| Compound | Symmetry | System | Functional | Remark | Result |
|---|---|---|---|---|---|
| Au4In5Sn3 | I-42m | - | PET-OMAD-S (machine-learned potential) | - | compression modulus 68 GPa |
| Sr2Ir2InSi | P4mm | neutral Sr vacancy (9-fold site), 24 atoms per supercell, pure elements as reference | DFT-PBEsol | - | ΔE_f 1.70 eV |
| PbHgSSe | P3m1 | Ag substituting for Pb, 1/9 substitution | DFT-PBEsol | - | ΔE_sub 1.43 eV |
| Sr4Pd5Zn3 | P-6m2 | Hg substituting for Zn (site 2 of 2), 1/9 substitution | DFT-PBEsol | - | density of electronic states g(E) within roughly 0.4 eV on either side of the Fermi level 0.374 states/eV per atom |
| TiNb5Mo4Co2 | I4mm | - | r2SCAN+rVV10 | - | volume per atom 15.6 Å³ per atom |
| Sc2CuGe2 | C2/m | - | DFT (r2SCAN) | - | density of electronic states g(E) within roughly 0.2 eV on either side of the Fermi level 0.579 states/eV per atom |
| Sc2Pd4ZnIn (10-10) surface | R-3m | film 6.5 angstroms in thickness | r2SCAN+rVV10 | - | work function 3.81 eV |
| SrMnZrN3 | P2_1/m | - | DFT-PBEsol | - | volume per atom 14.4 Å³ per atom |
| NbMo2ReS8 | Pmm2 | P substituting for S (next to 1 Mo and 2 Re), 1/16 substitution | DFT (r2SCAN) | - | density of electronic states g(E) within roughly 0.4 eV on either side of the Fermi level 0.276 states/eV per atom |
| Ag8Sn (001) surface | I4/mmm | film 4.1 angstroms in thickness | DFT (LDA) | doubtful | density of electronic states g(E) within roughly 0.2 eV on either side of the Fermi level 0.347 states/eV per atom |
| Sr5Cu3 | Fmmm | Au substituting for Cu (site 3 of 3), 1 in 12 | DFT (r2SCAN) | - | density of electronic states g(E) within roughly 0.4 eV on either side of the Fermi level 0.664 states/eV per atom |
| Ru5Pt2 (010) surface | Immm | film 9.5 angstroms in thickness | r2SCAN+SOC | doubtful: it includes the strain energy of another functional's geometry | specific surface energy 2.91 J/m² |